Computed values

With r2SCAN, we obtain for an O atom (bonded to 2 In and 1 Ga; 2.79 Å from the defect) at an O vacancy (charge 0; the missing O was bonded to 3 In and 1 Ga; nearest metals In at 2.0 Å, Ga at 2.0 Å, In at 2.2 Å, In at 2.5 Å and Zn at 3.5 Å) in low-density a-InGaZnO4 model with ρ = 4.75 g·cm⁻³ (remark: not checked against measurements; a learned potential made the glass; with the core hole its sign may differ) an O 1s binding energy shift without final-state effects, relative to the O average in the defect-free film of 0.04 eV and a ΔE_B(O 1s, initial state) with respect to the same site in the defect-free cell of 0.20 eV.